DFT results

Formula  Symmetry  Method  D(E_F) [per eV per atom]
Mg3RhAg2  P4/mmm  DFT-r2SCAN  0.28